Calculations on wurtzite ZnO with Sc on 12.5% of the cation sites and compensating vacancies on 6.25% of the cation sites (stress-free, one quasi-random Zn39Sc6O48 cell) with r2SCAN+rVV10 yield a mean Bader net atomic charge on zinc of 1.29 e, a mean Bader net atomic charge on scandium of 2.04 e and a mean Bader net atomic charge on oxygen of -1.30 e. Calculations on cation-deficient wurtzite Zn₀.₆₇Mg₀.₃₃O with 4.17% of cation sites vacant to compensate Sc on 8.33% of cation sites (fully relaxed Zn₂₆Mg₁₆Sc₄O₄₈ supercell, one special quasi-random structure) with r2SCAN+rVV10 yield a mean Bader net atomic charge on zinc of 1.28 e, a mean Bader net atomic charge on magnesium of 1.74 e, a mean Bader net atomic charge on scandium of 2.05 e and a mean Bader net atomic charge on oxygen of -1.44 e. With r2SCAN+rVV10, we obtain for Pca2₁ ZrO₂ with 3.12% Zn on cation sites, compensated by vacancies on 1.56% of O sites (on a (111) polar-phase template at -2% epitaxial strain, in its own energetically favored orientation, one Zr₃₁ZnO₆₃ quasirandom configuration) a mean Bader net atomic charge on zinc of 1.37 e, a mean Bader net atomic charge on zirconium of 2.68 e and a mean Bader net atomic charge on oxygen of -1.34 e.